formula & symmetry & case & measured & theory & remark & result \\
\hline
Hf2CSn MAX phase & P63/mmc & +4.5% shear strain between [1-100] and [0001] & - & DFT (PBEsol) & - & min. optical phonon freq. at Γ (imag. as negative) 47.87 cm-1 \\
BaCo2O6 & P-31m, trigonal & - & - & PET-OMat-S (machine-learned potential) & - & C44 34.55 GPa; highest phonon frequency at q = 0 for the cell used in the calculation 609.8 cm-1; Poisson's ratio (Voigt–Reuss–Hill average) 0.349; longitudinal wave velocity of the polycrystalline aggregate 5.131 km/s; aggregate shear-wave velocity VS 2.471 km/s; Debye temperature ΘD from the average sound velocity 346.9 K \\
Pd4Se3S5 & P3m1 & - & - & BEEF-vdW & - & average DOS within approximately ±0.4 eV of the Fermi level 0.377 states/eV per atom; Voigt–Reuss–Hill shear modulus 22.31 GPa; E_VRH 56.62 GPa; highest phonon frequency at q = 0 for the cell used in the calculation 291.4 cm-1; Poisson's ratio (Voigt–Reuss–Hill average) 0.269 \\
B2AlP2As & I-4m2 & - & - & DFT (PBEsol) & doubtful & CBM effective mass 0.38 m_0 \\
AgHfTi & P4/nmm, tetragonal & - & - & optB88-vdW & - & average DOS within approximately ±0.2 eV of the Fermi level 0.722 states/eV per atom \\
Al2As3In2Sb & Cm, monoclinic & - & - & DFT (PBEsol) & without LO-TO splitting & highest phonon wavenumber at q = 0 (without LO–TO splitting) 345 cm-1 \\
ClLuO4P2 & P4/mmm, tetragonal & - & - & DFT (PBEsol) & - & formation enthalpy -1.7 eV atom⁻¹ \\
CoIrLaV2 & Cmcm, orthorhombic & - & - & r2SCAN meta-GGA & - & formation enthalpy -0.3 eV atom⁻¹ \\
AgCl4Ga & I-4, tetragonal & - & - & DFT (PBEsol) & - & static dielectric constant 5 \\
BP2Ti6 & P-62m, hexagonal & - & - & HSE06 hybrid DFT & - & C33 278.1 GPa; C44 140.7 GPa; Poisson's ratio (Voigt–Reuss–Hill average) 0.212; longitudinal wave velocity of the polycrystalline aggregate 8.517 km/s; aggregate shear-wave velocity VS 5.147 km/s; Debye temperature ΘD from the average sound velocity 707.1 K \\
InNbO4 & P2/c, monoclinic & - & - & evGW0@r²SCAN & - & computed direct gap Eg,dir 5.303 eV \\
Cd2Zn3Te5 & I-4m2 & - & - & DFT (PBEsol) & - & B0 46 GPa \\
SSe & P1, triclinic & +1.5% biaxial strain parallel to (010) & - & rVV10 & doubtful: it relaxed to a cell whose proportions differ from the given one's by over 8% & strain energy 1.937 meV atom⁻¹; direction-averaged in-plane stress σip (positive for tension) 0.826 GPa \\
Ag2HgS3SeSi & Cm, monoclinic & - & - & HSE06 hybrid DFT & - & lattice constant a 8.014 angstrom; lattice parameter b 7.917 angstrom; unit cell dimension c 7.098 angstrom; ρ_calc 5.500 g/cc; mean NN distance 2.317 angstrom; lattice angle β of the conventional cell 123.8 ° \\
GaInO4Zn & R3m, rhombohedral & biaxially strained by +2% in the (0001) plane, cell otherwise fixed & unstrained GaInO4Zn (phase not stated): band gap = 3.4 eV & HSE06 hybrid DFT & - & computed E_gap 2.8 eV \\
WNi6In & P4/mmm & - & - & r2SCAN meta-GGA & - & average volume per atom 12 Å3/atom \\
NbTiC2 & P4/mmm & - & - & DFT-LDA & - & average volume per atom 10 Å3/atom \\
In3AlAs4 & R3m & - & - & r2SCAN meta-GGA & - & min. optical phonon freq. at Γ (imag. as negative) 38.33 cm-1 \\
Ba2Pd3 & Immm, orthorhombic & - & - & BEEF-vdW & - & computed E_gap 0.0 eV \\
Sr2MgAu & Amm2 & - & - & DFT (PBEsol) & - & min. optical phonon freq. at Γ (imag. as negative) 56.07 cm-1; λe-ph 0.251; average distance an electron travels between collisions at 300 K 9.202 nm \\
Cd3FeIr2 & P4/mmm, tetragonal & cell parameters taken from FeIr2Al3 & - & r²SCAN+SOC & - & computed E_gap 0.0 eV \\
BrCs2F5KMo & I4mm, tetragonal & - & - & HSE06 hybrid DFT & doubtful: the cell and its end members may not have kept one structure & formation energy referenced to the Fm-3m phases of Cs2KMoBr6 and Cs2KMoF6 37.78 meV atom⁻¹ \\
F8TiZr3 & R3m, rhombohedral & - & - & rVV10 & - & B0 57 GPa \\
Hf2O8TiZr & Cmm2, orthorhombic & -2.4% biaxial strain parallel to (001) & - & DFT (PBEsol) & - & computed E_gap 2.7 eV \\
SiTaZr & I4/mmm, tetragonal & - & - & HSE12 & - & computed E_gap 0.0 eV \\
MoV & Cmmm, orthorhombic & - & - & r²SCAN+D3(BJ)-ATM & - & average volume per atom 14 Å3/atom \\
Na3LuBrCl5 & P1 & - & - & DFT (PBEsol) & - & CBM effective mass 0.39 m_0 \\
KSbTe2 & P4mm, tetragonal & - & - & DFT (PBEsol) & - & average volume per atom 38 Å3/atom \\
CsNO3 & Pmmn, orthorhombic & - & CsNO3 (P31): static permittivity = 9.4 (in the basal plane, 298 K, at 0.5 MHz) & r2SCAN meta-GGA & - & static dielectric constant 6 \\
Mg4ZnS2Se3 & Imm2 & -0.75% biaxial strain in the (001) plane & - & r²SCAN+D4 & - & strain energy 0.470 meV atom⁻¹; direction-averaged in-plane stress σip (positive for tension) -0.425 GPa \\
CuPd2Ta & I4/mmm, tetragonal & - & - & rev-vdW-DF2 & - & average volume per atom 15 Å3/atom \\
AlCuTa & I4mm, tetragonal & - & - & r²SCAN+SOC & doubtful: it includes the strain energy of another functional's geometry & formation enthalpy -0.2 eV atom⁻¹ \\